At the r²SCAN level, the Sr$_{4}$Nb$_{5}$O$_{15}$ (100) surface (space group C2/m) shows a vacuum work function of 2.9 eV.

According to r2SCAN+rVV10, the BiPdSe (100) surface (space group P2$_{1}$3) has a vacuum work function of 4.6 eV.

At the r²SCAN level, the (102) surface of Mn2Al (space group I4/mmm) shows a vacuum work function of 4.3 eV.

At the r²SCAN level, the Cr3Si-type Nb$_{3}$Sb (210) surface shows a vacuum work function of 4.1 eV.

At the r²SCAN level, the Sc$_{3}$Mo$_{4}$ (11$\bar{2}$0) surface (space group R$\bar{3}$m) shows a vacuum work function of 4.2 eV.

According to r2SCAN+rVV10, the Hf$_{2}$Hg (103) surface (space group I4/mmm) has a vacuum work function of 4.4 eV.

According to r²SCAN, the (331) surface of Co2FeSi (space group Fm-3m) has a vacuum work function of 4.4 eV.

At the r2SCAN+rVV10 level, the La$_{4}$ThSbTe$_{4}$ (110) surface (space group I4/m) shows a vacuum work function of 2.6 eV.

According to r²SCAN, the (011) surface of NiPdGe2 (space group P21/m) (no spin) has a vacuum work function of 4.7 eV.

According to r2SCAN+rVV10, the Co$_{2}$MnSn (331) surface (space group Fm$\bar{3}$m) has a vacuum work function of 4.4 eV.

According to r²SCAN, the Pr$_{2}$Dy$_{3}$Si$_{4}$ (30$\bar{2}$) surface (space group P2$_{1}$/c) has a vacuum work function of 3.3 eV.

According to r²SCAN, the Co$_{2}$ZnSi (110) surface (space group P4/mmm) has a vacuum work function of 4.8 eV.

At the r²SCAN level, the Sc$_{12}$Ni$_{6}$Si (321) surface (space group Im$\bar{3}$) shows a vacuum work function of 3.5 eV.

According to r²SCAN, the Sc$_{5}$As$_{4}$S (010) surface (space group Immm) has a vacuum work function of 3.7 eV.

According to r²SCAN, the SrRhBi (10$\bar{1}$) surface (space group P2$_{1}$/c) has a vacuum work function of 3.2 eV.

At the r2SCAN+rVV10 level, the (110) surface of Hf2Sb3Te (space group Pnnm) shows a vacuum work function of 4.8 eV.